Calculated properties

rVV10 predicts that Cl2 H1 La1 [R3m, rhombohedral] has a bulk modulus B_0 of 30 GPa.